| Formula | Space group | System | Functional | Remark | Result |
|---|---|---|---|---|---|
| zinc-blende GaAs | F-43m | Zn on Ga's site, with the pure elements as reservoirs | rev-vdW-DF2 with HSE06 band edges | not checked against measurements | formation energy with the Fermi level at midgap 0.28 eV; favoured charge state with the Fermi energy at the middle of the band gap -1 e |
| sinoite (disilicon dinitride oxide) | - | manganese at an interstitial site, chemical potentials referenced to the elemental phases | HSE | a lower state may be missing; a hybrid suits this metal reservoir poorly; not checked against measurements | formation energy with the Fermi level at midgap 2.17 eV; favoured charge state with the Fermi energy at the middle of the band gap 2 e; energy of formation for net charge +2 with the electron chemical potential at the VBM -4.42 eV; energy of formation for net charge +1 with the electron chemical potential at the VBM -0.90 eV; energy of formation for net charge -1 with the electron chemical potential at the VBM 8.65 eV; energy of formation for net charge -3 with the electron chemical potential at the VBM 21.22 eV |
| wurtzite cadmium selenide | P6<sub>3</sub>mc, #186 | chlorine dopant on a selenium site, chemical potentials referenced to the elemental phases | HSE | not checked against measurements | formation energy with the Fermi level at midgap -0.68 eV; favoured charge state with the Fermi energy at the middle of the band gap 1 e; energy of formation for net charge +1 with the electron chemical potential at the VBM -1.47 eV |
| Al<sub>7</sub>BN<sub>8</sub> | Cm, #8 | tin dopant on a boron site, ordered alloy, chemical potentials referenced to the elemental phases | r²SCAN with HSE06 band edges | not converged with the cell's size; not checked against measurements | formation energy with the Fermi level at midgap 1.21 eV; favoured charge state with the Fermi energy at the middle of the band gap 1 e |